## GaInO4Zn (#160), Co_{Ga}, ordered structure, neutral charge state, 2 unpaired electrons
r2SCAN meta-GGA results
distance of the cobalt atom from its nominal lattice position: 0.05 Å

## wurtzite AlN (P63mc), Co on Al's site, charge -1, 3 unpaired electrons
r2SCAN meta-GGA results
distance of the cobalt atom from its nominal lattice position: 0.02 Å